First-principles data

Task: estimate the HSE06 result for a Sb_Al[0] center (next to 1 As and 3 Sb) in Ga₃Al₃AsSb₅ (Pm) (24-atom simulation cell, with respect to the elemental phases) (remark: doubtful: it includes the strain energy of another functional's geometry).
Answer: formation energy 2.60 eV